Computed values

Calculations on triclinic Ba2Fe5Ge4 (space group P-1) with r2SCAN yield a net spin moment of 0.00 μB/atom.
With r2SCAN, we obtain for Ti4Ni15Al (space group P4/mmm) a net spin moment of 0.01 μB/atom.
With r²SCAN+U, we obtain for orthorhombic Fe2OF3 (space group Pmn2_1) a net spin moment of 0.00 μB/atom.
Calculations on rhombohedral Pd4Pt2Ag (space group R-3m) with r2SCAN yield a net spin moment of 0.25 μB/atom.